First-principles data

crystal	symmetry	method	remark	excess enthalpy over a mechanical mixture of P-43m Ga4As3P and P-43m Ga4Sb3P [meV atom⁻¹]
Ga4SbAs2P	P-42m	SCAN	doubtful: it includes the strain energy of another functional's geometry	22.42